First-principles data

Task: estimate the DFT-r2SCAN result for scandium hafnium nitride (ScHf5N6) (space group #12) (temperature: 1200, phases: crystal).
Answer: volume of the crystal at 1200 K from ab initio molecular dynamics 11.90 Å³ per atom

Q: What does DFT-r2SCAN give for lanthanum palladium silicide (LaPd2Si2) (space group #139) (temperature: 1200, phases: crystal)?
A: The volume of the crystal at 1200 K from ab initio molecular dynamics is 19.26 Å³ per atom.